Computed values

splitting of Al(CH$_{3}$)$_{3}$* into Al(CH$_{3}$)$_{2}$* and CH$_{3}$* on the aluminum-terminated (100) face of RuAl already carrying 22.3 adsorbed ruthenium atoms per square nanometer, supercell area of 1.07 nm² | RPBE//rev-vdW-DF2 (remark: this method puts whole depositions too far uphill; the program warned about an electronic state; an adsorbed state may be short-lived; it may split as it lands; the surface itself rearranges; the layer rearranges into a lower form than its reference; the layer has a lower arrangement that the search missed; the layer is metastable) | reaction energy at infinite separation of the adsorbed species: -0.52 eV
OH-covered a-SiO$_{2}$ with 4.1 OH sites per nm², reaction O-H* + O-Ga(OH)2* → (O)2Ga(OH)* + H2O (condensation; following O-H* + GaMe3 → O-GaMe2* + CH4 and then O-GaMe2* + H2O → O-GaMe(OH)* + CH4 and then O-GaMe(OH)* + H2O → O-Ga(OH)2* + CH4; the grafted Ga is bonded to one O and one OH of the surface), cell area 1.45 nm² | HSE06-D3(BJ)//r²SCAN+rVV10 with a CCSD(T) cluster correction (remark: not checked against measurements; one patch of a glass that a learned potential made) | energy of the separated products relative to the initial state: 0.69 eV | reaction energy to the adsorbed products, before desorption: -0.36 eV | desorption energy of the gas-phase product: 1.05 eV
the reaction SiIOH* → SiOH* + I* on Mo/Si-terminated tetragonal MoSi2(110) | RPBE//rev-vdW-DF2 (remark: not checked against measurements) | reaction energy at infinite separation of the adsorbed species: -0.25 eV
dissociation of BH$_{2}$OC(CF$_{3}$)(CHC(CF$_{3}$)(O))* into hfac* and BH$_{2}$* on the Ir(111) surface, hfac: hexafluoroacetylacetonate | optB88-vdW//rev-vdW-DF2 (remark: not checked against measurements; a bond is so stretched that an adsorbate may be little more than its pieces; a lower, chelated state may have been missed) | reaction energy at infinite separation of the adsorbed species: 0.45 eV
reaction Al(CH3CH(CH2)CH3)* → Al* + CH3CH(CH2)CH3* on Al/Cu-terminated θ-CuAl2(101) | optB88-vdW//rev-vdW-DF2 (remark: this method puts whole depositions too far uphill) | reaction energy at infinite separation of the adsorbed species: 0.06 eV
reaction AlH2(acac)* → AlH(acac)* + H* on Al/Cu-terminated η2-CuAl(001) (axes b < c < a), acac: acetylacetonate | r²SCAN+rVV10//rev-vdW-DF2 (remark: this method puts whole depositions too far uphill) | reaction energy at infinite separation of the adsorbed species: 0.12 eV
elementary step PtO(CH$_{2}$CHCH$_{2}$)* + * → PtO* + CH$_{2}$CHCH$_{2}$* on Pt(111) | r²SCAN+rVV10//rev-vdW-DF2 (remark: this method puts whole depositions too far uphill) | reaction energy at infinite separation of the adsorbed species: -0.07 eV
formation of Al* and N(CH$_{3}$)$_{3}$* from Al(N(CH$_{3}$)$_{3}$)* over the Al-terminated (10$\bar{1}$1) facet of Ni$_{2}$Al$_{3}$ | optB88-vdW//rev-vdW-DF2 (remark: this method puts whole depositions too far uphill) | reaction energy at infinite separation of the adsorbed species: -0.09 eV
dissociation of adsorbed SiI$_{2}$OC(CH$_{3}$)(CHC(CH$_{3}$)(O)) into adsorbed acetylacetonate (acac) and adsorbed SiI$_{2}$ on the Co/Si-terminated (110) surface of CoSi$_{2}$, acac: acetylacetonate | optB88-vdW//rev-vdW-DF2 (remark: not checked against measurements; an adsorbate has partly split) | reaction energy at infinite separation of the adsorbed species: 0.07 eV
Ge(110) whose top-layer Ge atoms each carry one H, etch step (*Ge)(*GeH)GeI2 + I(g) → (*GeH)GeI3 + *Ge• (I• breaking the Ge-Ge back bond; once the site has reacted with 1 HI), 1.36 nm² supercell | RPBE//r²SCAN+rVV10 (remark: not checked against measurements; without the halogen atom's spin-orbit coupling) | reaction energy relative to the separated reactants: -1.98 eV
the reaction Rh(CH2CHCH2)* → Rh(CH2CHCH)* + H* on Rh(100) | r²SCAN+rVV10//rev-vdW-DF2 (remark: this method puts whole depositions too far uphill) | reaction energy at infinite separation of the adsorbed species: -0.18 eV
slab of Si(110) whose top-layer atoms are each capped with one H, etch step (*Si)(*SiH)2Si• + HF(g) → (*Si)(*SiH)2SiF + H(g) (the dangling bond taking F from HF), cell area 1.25 nm² | r²SCAN+rVV10 (remark: not checked against measurements) | E(separated products) − E(separated reactants): 0.15 eV